Computed values

Compound & Symmetry & Functional & Remark & Formation energy [eV/atom] \\
\hline
Ge$_{2}$O$_{3}$ & #148 & vdW-DF & - & -1.5 \\
HgCd$_{4}$S$_{4}$Se & #44 & PBEsol+D3(BJ) & doubtful: it includes the strain energy of another functional's geometry & -0.6 \\
Bi$_{2}$Rh$_{2}$Y & #59 & DFT-HSE06 & doubtful: it includes the strain energy of another functional's geometry & -0.7 \\
Nb5Mo4Al & P4/mmm & OFR2 & doubtful: it includes the strain energy of another functional's geometry & -0.2 \\